* gallium mononitride, antisite nitrogen on the gallium sublattice, charge -2, spin 1, about C1 symmetry, nucleus: Ga with 4 N at 1.93 to 1.96 Å, 5.55 Å from the atom with the most spin: HSE06 hybrid DFT (remark: the state is in doubt; the ground state is unsure) ⁶⁹Ga quadrupole coupling constant -4.78 MHz, η_EFG 0.72, local spin population from Voronoi analysis 0.003 electrons, s-projected spin magnetization within the atom's PAW sphere 0.001 electrons, p contribution to the site's PAW-sphere spin magnetisation 0.001 electrons
* indium gallium zinc oxide [P2/m], complex of nitrogen on the oxygen site and nitrogen on the oxygen site, Ga and Zn ordered in rows, charge +1, spin 1/2, on the O site with 2 Ga and 2 Zn at a mean 1.99 Å and the O site with 2 Ga and 2 Zn at a mean 1.99 Å, about C2h symmetry, nucleus: Ga with 3 O at 1.80 to 1.87 Å and 1 N at 1.85 Å, 1.85 Å from the atom with the most spin, mean of 2 alike: HSE06 hybrid DFT ⁶⁹Ga quadrupole coupling constant -22.2 MHz, η_EFG 0.47, local spin population from Voronoi analysis 0.003 electrons, s-projected spin magnetization within the atom's PAW sphere -0.003 electrons, p contribution to the site's PAW-sphere spin magnetisation -0.003 electrons, d-projected spin magnetization within the atom's PAW sphere 0.005 electrons
* monoclinic gallium sesquioxide, complex of lithium on the gallium site and lithium on the gallium site, charge -1, spin 1/2, on the Ga site with 4 O at a mean 1.84 Å and the Ga site with 4 O at a mean 1.84 Å, about C2 symmetry, nucleus: Ga with 6 O at 1.94 to 2.10 Å, 1.94 Å from the atom with the most spin, mean of 2 alike: PBEsol on HSE06 geometries ⁶⁹Ga quadrupole coupling constant 13.6 MHz, local spin population from Voronoi analysis -0.002 electrons
* ordered Hf₀.₅Zr₀.₅O₂ [Pc], complex of gallium on the hafnium site and aluminum on the hafnium site, polar orthorhombic phase, Hf and Zr in alternate (001) planes, charge -1, spin 1/2, about C1 symmetry, nucleus: Ga with 4 O at 1.90 to 1.96 Å, part of the defect, 2.76 Å from the atom with the most spin: r2SCAN on HSE06 geometries (remark: this charge is never the stable one) ⁶⁹Ga quadrupole coupling constant 23.3 MHz, local spin population from Voronoi analysis -0.001 electrons